Calculated properties

Formula  Space group  Case  Method  Remark  Result
rhombohedral ZrW₂CrC₄  No. 160  -  MACE-MPA-0 (machine-learned potential)  without LO-TO splitting  highest Γ-point phonon frequency 578 cm-1
orthorhombic Ba₃Mg₆Pt₃Ag₂Au  No. 42  biaxially strained by +3% in the (010) plane, cell otherwise fixed  HSE06 hybrid DFT  -  calculated band gap 0.0 eV
orthorhombic Hf₃NiP  No. 63  -  HSE06 hybrid DFT  -  mean atomic volume 19 Å^3/atom
tetragonal Y₃ZrRh₄  No. 123  biaxially strained by +2% in the (001) plane, cell otherwise fixed  MS-B86bl  -  calculated band gap 0.0 eV
triclinic C₄H₅F₃O₃  No. 2  at a pressure of 4.5 GPa  TPSSh  -  calculated min. direct gap 6.195 eV
tetragonal Sr₂PtAuGa₁₂  No. 139  +1% isotropic strain within the (100) plane  DFT (PBEsol)  -  density of states within about 0.4 eV of the Fermi energy 0.283 states/eV per atom; E(ε) − E(0) 1.295 meV per atom; direction-averaged in-plane stress σ_ip (positive for tension) 1.098 GPa
triclinic Y₆PbGe₃Si₄  No. 1  -4.5% isotropic strain within the (001) plane  DFT-LDA  -  density of states within about 0.4 eV of the Fermi energy 0.425 states/eV per atom
hexagonal VRu₃  No. 194  -  r2SCAN meta-GGA  -  crystallographic density D_x 10.90 g/cm³; mean distance to the closest neighbouring atom 2.615 Å; cell length a 5.428 Å; c-axis length 4.228 Å; average distance from the Ru site to its 12 nearest neighbors 2.675 Å